Q: What does PBE0-D3(BJ)//ωB97X-D3(BJ) give for the gas-phase dissociation Fe(cod) → Fe + cod (cod: 1,5-cyclooctadiene) (remark: not checked against measurements)?
A: The bond strength (BDE, 0 K) is 1.08 eV.

Q: What does r2SCAN+rVV10 give for the band of the scissor of PH2 bonded to Ge (one mode per cell) at the reacting site after the step PH3(g) → PH2* + H* (at the two atoms of one dimer (bare Ge and bare Ge)) on clean Ge(001)-(2×1) surface (cell area 2.6 nm²) (remark: the product may have lower forms)?
A: The band position (harmonic approximation) is 1082 cm⁻¹ and the harmonic frequency of the deuterated isotopologue (D replacing H) is 777 cm⁻¹.

Q: What does r2SCAN+rVV10 give for the etch step (*Si)2(*SiH)Si• + CF3I(g) → (*Si)2(*SiH)SiI + CF3(g) (the dangling bond taking I from CF3I) on Si(100)-(2×1), with one H on each dimer atom (1.18 nm² cell) (remark: its k-points omit Γ, so the gap may be too wide)?
A: The vacuum-referenced highest occupied eigenvalue of the slab prior to the step is -5.10 eV, the lowest unoccupied level of the slab relative to the vacuum level before reaction is -3.97 eV, the highest occupied energy level of the slab relative to vacuum after the reaction step and removal of any gaseous product is -5.44 eV and the lowest unoccupied energy level of the slab relative to vacuum after the reaction step and removal of any gaseous product is -3.76 eV.

Q: What does RPBE + harmonic transition-state theory on rescaled rev-vdW-DF2 geometries and vibrations give for outward diffusion of F at the stepped Rh(211) surface (1.4 F atoms/nm², from its most stable site up to 2.15 Å deep to that on the surface) (remark: not checked against measurements; a host atom moved far off its site; the saddle leads to a state with a displaced host atom; almost no barrier, so only a formal rate)?
A: The log₁₀[k(200 °C)/s⁻¹] is 12.7, the log₁₀[k(300 °C)/s⁻¹] is 12.7 and the log₁₀[k(400 °C)/s⁻¹] is 12.7.

Task: estimate the one-shot HSE06 on r2SCAN+rVV10 orbitals and geometries result for an unsupported 8-cation-layer Hf0.5Zr0.5O2 (011) slab cleaved from the monoclinic P21/c phase (Hf and Zr alternating plane by plane, 3 surface O swapped for 2 F apiece on each side of a cell of area 38 Å²) (remark: not checked against measurements; the k-mesh can miss a band edge).
Answer: average ionization potential of the two surfaces 10.59 eV and E_vac − E_CBM averaged over both faces 4.70 eV

Q: What does r2SCAN give for a substitutional Ir impurity at the Te site (Ir_Te) in alpha-TeO2?
A: The shortest Ir–O bond length, q = +2 is 1.81 Å, the off-center displacement of Ir (charge state +2) is 0.34 Å, the shortest Ir–O bond length, q = +1 is 1.85 Å, the off-center displacement of Ir (charge state +1) is 0.32 Å, the shortest Ir–O bond length, q = 0 is 1.87 Å and the off-center displacement of Ir (charge state 0) is 0.24 Å.

Task: estimate the r2SCAN+rVV10 result for F-adsorbed InP(110) (θ = 16.3 F/nm², initially adsorbate-free surface) (1.47 nm² surface cell) (remark: a rebuilt layer, which a real surface needn't reach; this method missed its lab check on level shifts).
Answer: ΔV_vac relative to the unmodified surface, referenced to the bulk-like potential in the slab interior 0.77 eV

Task: estimate the rev-vdW-DF2 result for the band of the torsion of OH bonded to Si (mixed with the antisymmetric Si-O stretch of O bonded to two Si; one mode per cell) at the reacting site after the step O-H* + SiMe3(NC4H8) → O-SiMe2(NC4H8)* + CH4 on α-cristobalite SiO2(101) with 4.9 single silanols per nm² (1.6 nm² cell) (remark: not checked against measurements; the product may have lower forms).
Answer: surface-normal component of the infrared intensity per cell 0.9 km/mol

Task: estimate the rev-vdW-DF2//r2SCAN+rVV10 result for SiH2Cl2 on wurtzite ZnO(0001) fluorinated with 5.6 nm⁻² bridging F (molecular adsorption, coverage 0.92 nm⁻²) (remark: not checked against measurements; the slab has an unscreened polarization field; at best metastable, as a reacted form is lower in r2SCAN+rVV10; a bond of the surface opens).
Answer: adsorption energy (negative if bound) -0.88 eV

Q: What does RPBE//rev-vdW-DF2 give for *RuF5 + *AlCl3 → *AlCl3F + *RuF4 on the mixed Al/Ru-terminated RuAl(110) surface (remark: the path may rise further; only an estimate, as no saddle converged; further bonds break past the saddle)?
A: The E_a relative to separately adsorbed reactants is 0.39 eV.

Q: What does r2SCAN give for an O atom (bonded to 2 In and 2 Zn; 3.79 Å from the defect) at interstitial H (charge +1; as a hydroxyl; nearest metals Zn at 2.2 Å, Zn at 2.5 Å, In at 2.6 Å, In at 2.6 Å and In at 2.8 Å) in amorphous In-Zn-O with In:Zn = 1:2 (remark: such values missed their lab check; a learned potential made the glass)?
A: The ¹⁷O quadrupole coupling constant (C_Q) is 3.14 MHz and the electric field gradient asymmetry parameter is 0.69.

Q: What does PBEsol give for Cl substituting for Mo at the tetragonal MoSi2(110)/N-terminated WC-type TaN(0001) coincidence interface (solute coverage 1 atom per 0.71 nm², 4:9 coincidence cell, 0.1° rotation, TaN strained 2.8% and 2.5%) (remark: not checked against measurements; an idealized interface, with no sites tried inside the TaN)?
A: The segregation energy at the most stable site, relative to a substitutional site in bulk MoSi2 (negative = favorable segregation) is -4.16 eV.

Task: estimate the r2SCAN+rVV10 on rev-vdW-DF2 geometries result for an ordered monolayer of the carboxylic acid C7HF5O2 (R-COOH → RCOO* + ½ H2, R = pentafluorophenyl) on clean Cu(100) (packing density 3.16 molecules/nm², 2 per supercell) (remark: this kind of calculation missed its lab check; such changes were mostly too negative).
Answer: work function shift ΔΦ on coating 0.08 eV

Q: What does BEEF-vdW on rescaled rev-vdW-DF2 geometries give for substitutional Nb at a top-layer Si site of the Si-terminated TaSi2(10-12) surface (remark: the same calculation in rev-vdW-DF2 missed its lab check on pure metals)?
A: The Nb-for-Si substitution energy vs. solid niobium and silicon is 1.73 eV and the segregation energy relative to the equivalent site 4.2 Å below the surface (negative if this site is favored) is -0.14 eV.

Q: What does HSE06 + one-dimensional multiphonon theory give for Rh on Ti's site in tetragonal SrTiO3 in I4/mcm (net spin 1 μB at charge 0 and 0 μB at charge -1) (remark: the carrier changes its orbital on the way; depends on the cell's size; may include a distortion of the host itself; such values missed their lab check badly, and real capture can be far faster)?
A: The direct MPE electron capture cross section at 300 K (initial charge 0) is 1.9e-19 cm², the direct MPE electron capture cross section at 150 K (initial charge 0) is 9.6e-20 cm², the direct MPE electron capture cross section at 450 K (initial charge 0) is 5.7e-19 cm², the direct multiphonon rate coefficient for electron capture at T = 300 K into the defect with initial charge q = 0 is 2.2e-12 cm³/s and the thermal activation energy of σ_n near 300 K, electron capture at q = 0 is 0.05 eV.

Q: What does r2SCAN ΔSCF give for a random atom in amorphous In-Ga-Zn-O (In:Ga:Zn = 2:1:3) (no defects) (remark: not checked against measurements; a learned potential made the glass)?
A: The Zn 2p BE shift vs. the defect-free film's Zn mean (average of 14 sites) is 0.11 eV, the Zn 2p BE shift vs. the defect-free film's Zn mean (lowest of 14 sites) is -0.30 eV, the XPS binding-energy shift of Zn 2p from the zinc average in the defect-free film (highest value among 14 sites) is 0.87 eV, the 1σ spread of the Zn 2p core-level binding-energy shift over 14 sites is 0.29 eV, the mean Zn 2p core-level binding-energy shift over the 11 sites bonded to 4 O (relative to the Zn mean in the defect-free film) is 0.16 eV and the mean Zn 2p core-level binding-energy shift over the 3 sites bonded to 5 O (relative to the Zn mean in the defect-free film) is -0.10 eV.

Task: estimate the HSE06 result for S on Zn's site in zinc-blende ZnS in F-43m (net spin 0 μB at charge +2 and 1 μB at charge +1) (remark: the spin is unsure; a lower electronic state was found; such barriers missed their lab check, and real ones can be far lower).
Answer: classical hole-capture energy barrier from the crossing of the configuration-coordinate curves, initial charge +1 0.09 eV

Q: What does transition-state theory on RPBE with PBEsol's prefactor give for an individual Bi adatom at the Ti(0001) B-step with triangular microfacets (remark: the same calculation in r2SCAN+rVV10 missed its lab check on barriers; the prefactor is assumed, and may be tenfold off; only a scale, as the barrier is under 3 kT)?
A: The per-path rate constant for interlayer exchange down the step at 100 °C is 5.7e+10 s⁻¹, the per-path rate constant for interlayer exchange down the step at 250 °C is 1.3e+11 s⁻¹ and the per-path rate constant for interlayer exchange down the step at 400 °C is 2e+11 s⁻¹.

Q: What does ωB97M-V//r2SCAN+rVV10 give for the reaction Ga* + 3 F* + SiBr4(g) → Ga vacancy + GaF2Br(g) + SiFBr3(g) at a top Ga atom (originally bonded to 5 F) on GaF3(01-12) at its fivefold site (2.01 nm² cell) (remark: r2SCAN+rVV10 missed its lab check on which materials etch)?
A: The net reaction energy per atom removed is 3.44 eV.

Task: estimate the PBEsol on r2SCAN geometries result for an added Zr atom in a-Ta50Si20N30 (largest-void insertion with ionic relaxation, mean of the per-site values) (remark: the same calculation in r2SCAN missed its lab check; a learned potential made the glass; single hops understate the barrier to diffusion).
Answer: smallest single-jump activation barrier 2.07 eV and solution energy at the easiest hop's saddle against bulk Zr 1.28 eV

Task: estimate the PBEsol result for Ca-doped wurtzite ZnO with Ca on 41.7% of cation sites (zero stress, single Zn28Ca20O48 SQS, lowest-energy unconstrained switching path found, 48 f.u. reversed) (remark: not checked against measurements).
Answer: ΔE_sw (switching barrier) 20.9 meV per formula unit

Q: What does r2SCAN give for the recoil ejection of GaBr from the surface of reconstructed OH-terminated amorphous InGaZnO4 after substitution of OH by Br at an areal density of 5.2 nm⁻² (kick along the outward normal to the group GaBr as a whole with ligands that it shared with its neighbours, which has 4 Ga-O and 1 Br-In bonds to the surface and whose Ga lies 2.33 Å below the highest atom, 1.16 nm² cell at 0 K) (remark: a learned potential made the glass)?
A: The mean Bader charge ⟨q_O⟩ of its bonding partners before the recoil is -1.27 e.

Q: What does HSE06 ΔSCF give for an O atom (bonded to 1 H at 0.99 Å, 1 Zn at 2.17 Å, 1 In at 2.18 Å and 1 Hf at 2.28 Å; bonded to the added H; 0.5 Å into the amorphous In3GaZn2O8 from the interface) at an O vacancy with added 2 H (charge +2; 0.4 Å into the amorphous In3GaZn2O8 from the interface) in a stack of amorphous HfO2 film on amorphous In3GaZn2O8 (remark: atoms' shifts narrowly missed their lab check; one small model of the interface)?
A: The ΔE_B(O 1s) referenced to the average line position inside the a-In3GaZn2O8 layer without the defect is 2.09 eV.

Task: estimate the r2SCAN+rVV10 result for wurtzite-type GaN with beryllium substituted on 4.17% and hafnium on 4.17% of the cation sites (0 GPa, Ga44Be2Hf2N48 quasirandom supercell, single configuration).
Answer: theoretical density 6.299 g/cm³, effective polar phonon frequency (⊥ c) 553 cm⁻¹ and effective polar-mode frequency along the c-axis 527 cm⁻¹